## trigonal Hf2TaSe6 (P-3m1), point defect Sb_Se (site 2 of 3), 1 in 24
PET-MAD-S 1.6 (machine-learned potential) results
remark: doubtful: it includes the strain energy of another functional's geometry
substitution energy: 1.70 eV

## rhombohedral BiAlO3 (R3c), (11-20) surface, 5.4 Å film
PBE+D3(BJ) results
remark: doubtful: it includes the strain energy of another functional's geometry
surface energy per unit area: 1.17 J m-2

## hexagonal Rb2CO3 (P63/mcm), (10-11) surface plane, 6.1 Å film
DFT-PBEsol results
EA: 0.82 eV

## hexagonal NiCu (P-6m2), (11-20) surface plane, 3.7 Å film
SevenNet-l3i5 (machine-learned potential) results
surface energy per unit area: 1.88 J m-2